Simulation summary

Ba2Cu5Si2 (C2/m, monoclinic) / r²SCAN / density 5.57 g cm⁻³ / cohesive energy of the solid 3.88 eV/atom / D(EF) 0.204 per eV per atom
Al2Si2O7 (C2/c, monoclinic) / r²SCAN / density 3.19 g cm⁻³ / E_hull (compound itself excluded from the hull) 8 meV atom⁻¹ / cohesive energy of the solid 6.46 eV/atom [lab value: Al2Si2O7 (metakaolinite): density 2.6 g/cm³ (298 K)]
TaWCoTl (I4/mmm, tetragonal) / r²SCAN / density 14.78 g cm⁻³ / E_hull (compound itself excluded from the hull) 157 meV atom⁻¹ / cohesive energy of the solid 5.63 eV/atom / D(EF) 0.41 per eV per atom
PbZn5S6 (C2/m, monoclinic) / r2SCAN+rVV10 / density 4.84 g cm⁻³ / E_hull (compound itself excluded from the hull) 35 meV atom⁻¹ / cohesive energy of the solid 3.39 eV/atom